Simulation summary

DFT-HSE06 predicts that an O vacancy defect neighboring Si substituting for La (VO–SiLa) in hexagonal lanthanum oxide (space group P-3m1, no. 164) (charge +2, spin 1/2, on the O site with 6 La at a mean 2.73 Å, about Cs symmetry, nucleus: La with 7 O at 2.38 to 2.75 Å, 6.13 Å from the atom with the most spin) (remark: the isotropic part lacks core polarization) has an eigenvalue of the ¹³⁹La hyperfine interaction tensor with the smallest absolute value of 12.5 MHz, an intermediate-magnitude principal value of the ¹³⁹La hyperfine tensor of 12.5 MHz and a principal ¹³⁹La hyperfine coupling of largest magnitude of 13.2 MHz.